Calculated properties

With r2SCAN, we obtain for the (210) surface of Ba2Sb2Te5 (P212121) a surface energy per unit area of 0.29 J/m^2.

With PBEsol, we obtain for the (101) surface of HfTi2Co4Sn2Sb (Imm2) a surface energy per unit area of 1.94 J/m^2.

Calculations on the (001) surface of Ti6Ni5Ga (P-1) with r2SCAN yield a surface energy per unit area of 1.91 J/m^2.

Calculations on the (110) face of Heusler Pd2TiSn (Fm-3m) with PBEsol yield a surface energy per unit area of 1.43 J/m^2.

Calculations on the (212) face of Li3In3Sn5 (P-42m) with r²SCAN+rVV10 yield a surface energy per unit area of 0.67 J/m^2.

With PBEsol, we obtain for the (100) face of Ni2Pd4In (Cmmm) a surface energy per unit area of 1.79 J/m^2.

Calculations on the (3-2-12) face of TaMn2Fe6 (R-3) with r2SCAN yield a surface energy per unit area of 2.39 J/m^2.

Calculations on the (221) surface of HfMn3Co8Si4 (Pm-3m) with r2SCAN yield a surface energy per unit area of 2.58 J/m^2.

With r²SCAN+rVV10, we obtain for the (100) face of Mg2(BO3)(OH) (Pna2_1) a surface energy per unit area of 1.22 J/m^2.

Calculations on the (001) face of LiMnC (P4/nmm) with PBEsol yield a surface energy per unit area of 0.77 J/m^2.

Calculations on the (210) surface of CsK2As (Fm-3m) with r²SCAN+rVV10 (remark: perhaps lowered by a distortion) yield a surface energy per unit area of 0.39 J/m^2.

Calculations on the (110) face of ZrNb3Mn8 (P-4m2) with r2SCAN yield a surface energy per unit area of 2.31 J/m^2.

Calculations on the (001) surface of PbFCl-type PrOCl (P4/nmm) with r²SCAN+rVV10 yield a surface energy per unit area of 0.42 J/m^2.

Calculations on the (10-12) face of Mn2Co3NiSi3 (P6_3/mcm) with r2SCAN yield a surface energy per unit area of 1.67 J/m^2.

With r²SCAN+U, we obtain for the (103) face of BaYCuFeO5 (P4mm) (remark: may be polar) a surface energy per unit area of 1.07 J/m^2.

Calculations on the (010) surface of K2Mo2O7 (C2/c) with r2SCAN yield a surface energy per unit area of 0.21 J/m^2.

With r2SCAN, we obtain for the (103) face of YCoSi2 (Immm) (spin-restricted) a surface energy per unit area of 1.49 J/m^2.

With r²SCAN+rVV10, we obtain for the (01-12) face of Sr2AgHgSnSb (P3m1) a surface energy per unit area of 0.77 J/m^2.

With r2SCAN, we obtain for the (111) surface of LiMnNiGe (F-43m) a surface energy per unit area of 1.21 J/m^2.

With r²SCAN+rVV10, we obtain for the (0001) face of dithallium sulfide (Tl2S) (P-3m1) a surface energy per unit area of 0.18 J/m^2.

Calculations on the (21-30) face of ScNi5 (P6/mmm) with r2SCAN yield a surface energy per unit area of 2.25 J/m^2.

Calculations on the (001) surface of RbLi(NO3)2 (I-42d) with r2SCAN yield a surface energy per unit area of 0.19 J/m^2.

With r²SCAN+rVV10, we obtain for the (010) face of NaLiHgGe (P2_1/m) a surface energy per unit area of 0.53 J/m^2.

With r2SCAN, we obtain for the (1-10) face of CsK4BaMg8Ga8(NO)F48·2H2O (P1) a surface energy per unit area of 0.58 J/m^2.